With GGA-PBE, we obtain for Ni in Fm-3m a largest atomic moment of 0.68 μB, a magnetisation of 0.68 T, a size of the spin polarisation at Fermi level of 80 % and a lead of parallel spins over the best other order of 55 meV per magnetic atom. Experiment gives it an ordered moment of 0.6 μB (fcc, for Ni, 0 K, neutron diffraction) and a saturation magnetisation of 0.64 T. Calculations on TlCrBrCl2 in Cmcm with r²SCAN yield a lead of parallel spins with both orders on one structure of -75.2 meV per magnetic atom, a change of the lead of parallel spins for each 1% more volume of 2.32 meV per magnetic atom, an excess volume of parallel spins over the opposed order of 1.65 %, a size of the moments with parallel spins over that in the opposed order of 1.01, a share of the antiparallel order's lead that 1% more volume takes away of 3.1 % and a lead of the antiparallel order, with both orders on one structure of 75 meV per magnetic atom.